DFT results

Experiment gives unstrained HfGe2 (Cmcm) a band gap of 0 eV (a metal, no gap). HfGe2 (Cmcm) (-1.5% uniaxial strain along [100]) was studied in r2SCAN meta-GGA, where its calculated VBM–CBM gap equals 0.00 eV.
Li4Nb4SO7 (Cm) (+2.25% biaxial strain in the (001) plane, other dimensions held) was studied in GGA-PBEsol, where its reciprocal of the direction-averaged inverse hole effective mass equals 0.693 mₑ, its strain energy equals 9.611 meV per atom and its average in-plane stress (tensile positive) equals 6.789 GPa.
tetragonal Li4Sr4Bi3Sb (I4mm) (-0.75% strain applied along the [100] axis) was studied in HSE06 hybrid DFT (remark: doubtful), where its CBM effective mass equals 0.20 mₑ.
Ca2Sb2O7 (P21) was studied in r2SCAN meta-GGA (remark: doubtful), where its average electronic part of the relative permittivity equals 3.923 and its direction-averaged n(0) equals 1.981.
Within HSE06+D3, monoclinic ZrPtS4 (P2/m) is found to have a calculated VBM–CBM gap of 1.46 eV.
Within SCAN+rVV10, monoclinic MoAs2 (C2/m) ((001) in-plane biaxial strain of +3.6%) is found to have a mean density of states in a window of roughly ±0.2 eV centred on EF of 0.445 states/eV per atom.
Within r2SCAN meta-GGA, orthorhombic In2GeS (Pmn21) is found to have a crystal density of 4.963 g cm⁻³ and an avg. NN distance rNN of 2.596 Å.
Within r2SCAN meta-GGA, Ti6W5Ru (Immm) is found to have a formation energy from the elements of -0.04 eV/atom.
orthorhombic Cd3Hg2S5 (Imm2) ((001) in-plane biaxial strain of +0.75%) was studied in GGA-PBEsol, where its volume per atom equals 25.2 A^3/atom.
Within DFT-LDA, trigonal NaScSe2 (P3m1) is found to have a reciprocal of the direction-averaged inverse hole effective mass of 0.378 mₑ.
Within HSEsol, tetragonal Ca2Ni2O5 (P4/mmm) (remark: doubtful) is found to have a calculated minimum direct band gap of 0.942 eV.
cubic Ir7Sn (Fm-3m) was studied in GGA-PBEsol, where its formation energy from the elements equals 0.02 eV/atom.